Simulation summary

Within DFT (LDA), a freestanding sheet of GeSb₂Se₂Te₂ is found to have a mean in-plane stiffness (2D Young's modulus) of 93.16 N/m.
Within revPBE, 10H-CSi in P3m1 ([11̄00] axis strained uniaxially by +2%) is found to have an electron band mass of 0.49 m_0. Experiment gives unstrained CSi (phase not stated) an electron mass of 0.6 m_e.
Within optB88-vdW, Zr3TiC4 in Pm-3m (remark: doubtful: it includes the strain energy of another functional's geometry) is found to have a formation energy per atom of -1.0 eV/atom.
Within DFT (LDA), B₄CoIr₁₀Mg₄Ni in P4/m is found to have a DOS near EF (about ±0.4 eV) of 0.635 states/eV per atom, a spin polarisation of the electronic states near the Fermi level of -12.31 % and a maximum local spin moment of 1.628 μB.
Within PBE0@PBE, ordered Hf₀.₅Zr₀.₅S₂ in P3̄m1 (external pressure of 1 GPa) is found to have a calculated bandgap energy of 2.2 eV.
Within DFT-PBEsol, Cd2Zn2S3Se in P3m1 (-3% biaxial strain in the (0001) plane) is found to have an energy relative to the unstrained structure of 14.92 meV atom⁻¹ and an average in-plane stress (σxx + σyy)/2 (tensile > 0) of -3.436 GPa.
GeSSe in Cc was studied in HSE06+D3(BJ), where its calculated bandgap energy equals 2.8 eV.
AlNbO₆Pb₂ in Pmm2 was studied in SevenNet-l3i5 (machine-learned potential) (remark: without LO-TO splitting), where its maximum zone-center phonon frequency (no LO-TO splitting) equals 678 1/cm.